We ran DFT (r2SCAN) on In on Ga's site next to interstitial Ga in beta-Ga2O3 (C2/m) (charge +1, on the Ga site with 6 O at 1.94 to 2.07 Å, atom: Ga with 4 O at 1.86 to 2.13 Å and 1 Ga at 2.26 Å, part of the defect) and found that its Bader charge of Ga (ground state) is 1.31 e.
We ran r2SCAN on r2SCAN+rVV10 geometries on a surface Ga atom (bonded to 4 O, and to Cl of the adsorbate; 2.1 Å below the adsorbate-free surface's top heavy atom) beside intact adsorbed TiCl4 on bare non-crystalline InGaZnO4 (θ = 0.86 nm⁻²) (remark: one small patch, and a learned potential made the glass) and found that its Bader charge of Ga (ground state) is 1.92 e and its Bader charge of Ga (with the core hole, counting its charge) is 2.28 e.